Computed values

Crystal; Symmetry; System; measured; Theory; Remark; Result
SiS2; P21/c; sheet, 1 layer; -; PBE+D3(BJ); -; CBM effective mass 0.49 mₑ
orthorhombic TaNbAsP; #44; -; -; DFT-PBEsol; -; bulk modulus K 196 GPa
Na3AgIn2; Fd-3m; Ge substituting for In, 1 in 8; -; DFT-PBEsol; -; DOS within ~0.4 eV of EF 0.341 states/eV per atom
rhombohedral Ti2Ta2C3; #160; neutral missing carbon atom (site 2 of 3), calculated in a cell of 28 atoms; -; DFT-PBE; doubtful: the average over energy may be far from the value at the Fermi level itself, and can even change the other way; DOS within ~0.4 eV of EF 0.573 states/eV per atom
trigonal CdZn3O4; #156; (11-20) surface, slab thickness = 8.4 Å; -; DFT-PBE; -; ionization energy 5.86 eV
trigonal Ni2In3; #164; (0001) surface, slab thickness = 16.1 Å; -; DFT-PBEsol; -; E_vac − EF 4.12 eV
monoclinic CoNiGeSi; #11; (010) surface, slab thickness = 9.7 Å; -; DFT-PBE; -; "average distance from each atom to its closest neighbor 2.267 Å; slab thickness between the outermost nuclei 8.244 Å; separation of the closest pair of atoms 2.203 Å"
In; Im-3m; (001) surface, 9.5 Å film; In (phase not stated): mean surface energy = 0.674 J/m² (high temperature, printed temperature unit doubtful); revPBE; doubtful: it includes the strain energy of another functional's geometry; surface energy 0.29 J/m^2
trigonal TiSiC2; #156; (11-20) surface, slab thickness = 9.7 Å; -; DFT-PBE; doubtful: it includes the strain energy of another functional's geometry; surface energy 1.91 J/m^2
BaAg2SnSe4; I222; (010) surface, 7.4 Å film; -; AM05; -; ionization energy 5.19 eV
monoclinic CrPS4; #12; free-standing 2D crystal, number of layers: 2; -; DFT-HSE06; -; ionization energy 6.63 eV
Si8GeCSn6; Cm; -; -; PET-MAD-S 1.6 (machine-learned potential); -; "VRH shear modulus G 34.00 GPa; E_VRH 87.37 GPa; highest zone-center phonon frequency of the computed cell 545.2 1/cm; Poisson's ratio (Voigt–Reuss–Hill average) 0.285; Vickers hardness (empirical model) 5.134 GPa; aggregate compressional wave velocity VP 5.032 km/s"
CaMgRb2F6; Fm-3m; -; -; PET-MAD-S 1.6+D3(BJ) (machine-learned potential); -; "VRH shear modulus G 35.56 GPa; E_VRH 90.47 GPa; highest zone-center phonon frequency of the computed cell 488.2 1/cm; Poisson's ratio (Voigt–Reuss–Hill average) 0.272; aggregate compressional wave velocity VP 5.433 km/s; speed of sound (shear waves, polycrystal) 3.041 km/s"
m-ZrO2; -; (010) surface, slab thickness = 10.5 Å; ZrO2 (monoclinic, P21/c): mean surface energy = 3.4 J/m² (surface enthalpy, anhydrous surface, averaged over facets, calorimetry on nanoparticles); RPBE; doubtful: it includes the strain energy of another functional's geometry; surface energy 2.08 J/m^2
monoclinic WMoO6; #6; free-standing 2D crystal, 1L; -; rev-vdW-DF2; doubtful; ionization energy 9.00 eV
hexagonal InGaO3; #194; (10-10) surface, slab thickness = 5.8 Å; -; PBE+D3(BJ); doubtful: it includes the strain energy of another functional's geometry; surface energy 1.10 J/m^2